DFT results

According to r2SCAN, TlScRbCsCl$_{6}$ [F$\bar{4}$3m] (remark: doubtful: it includes the strain energy of another functional's geometry) has an energy of formation of -2.16 eV per atom. At the PBE+D3(BJ) level, MgSnO$_{2}$ [Pm] (at 16 GPa) shows a mean electron mass of 0.45 electron masses. According to PBE, VTiO$_{4}$ [I$\bar{4}$m2] (started as I-4m2) has an energy of formation of -2.68 eV per atom. At the r2SCAN level, ordered SnS$_{0.5}$Se$_{0.25}$Te$_{0.25}$ [Pmmm] shows a volume of 27.3 Å³ per atom.